Mg1 Se2 Sr1 (R-3m, rhombohedral)
functional: PET-MAD-S 1.6 (machine-learned potential)
remark: without LO-TO splitting
highest phonon wavenumber at q = 0 (without LO–TO splitting): 267 cm-1

Ca3ZnAl3Sn2 (P-62m)
functional: DFT (PBEsol)
remark: without LO-TO splitting
highest phonon wavenumber at q = 0 (without LO–TO splitting): 271 cm-1

Pd5 Zn1 (P-62m, hexagonal)
functional: DFT (PBEsol)
remark: without LO-TO splitting
highest phonon wavenumber at q = 0 (without LO–TO splitting): 222 cm-1

Mg2 Rh2 Si1 (P4/mbm, tetragonal)
functional: PET-OMat-S (machine-learned potential)
remark: without LO-TO splitting
highest phonon wavenumber at q = 0 (without LO–TO splitting): 408 cm-1

Nb1 Si6 W2 (I4/mmm, tetragonal)
functional: PET-OMat-S (machine-learned potential)
remark: without LO-TO splitting
highest phonon wavenumber at q = 0 (without LO–TO splitting): 414 cm-1

Al3 In1 P2 Sb2 (P3m1, trigonal)
functional: DFT (PBEsol)
remark: without LO-TO splitting
highest phonon wavenumber at q = 0 (without LO–TO splitting): 423 cm-1

As1 Rh1 Te1 (Pca21, orthorhombic)
functional: DFT (PBEsol)
remark: without LO-TO splitting
highest phonon wavenumber at q = 0 (without LO–TO splitting): 257 cm-1

C1 In1 Zr6 (R-3, rhombohedral)
functional: DFT (PBEsol)
remark: without LO-TO splitting
highest phonon wavenumber at q = 0 (without LO–TO splitting): 575 cm-1

Cu2 Ga1 La2 (P4/mbm, tetragonal)
functional: DFT (PBEsol)
remark: without LO-TO splitting
highest phonon wavenumber at q = 0 (without LO–TO splitting): 194 cm-1

Pd8AgZn2 (C2/m)
functional: PET-OMAD-S (machine-learned potential)
remark: without LO-TO splitting
highest phonon wavenumber at q = 0 (without LO–TO splitting): 217 cm-1

RuAl8 (I4/mmm)
functional: DFT (PBEsol)
remark: without LO-TO splitting
highest phonon wavenumber at q = 0 (without LO–TO splitting): 352 cm-1

Ba1 Co1 O5 Ru1 (C2/c, monoclinic)
functional: DFT (PBEsol)
remark: doubtful; without LO-TO splitting
highest phonon wavenumber at q = 0 (without LO–TO splitting): 733 cm-1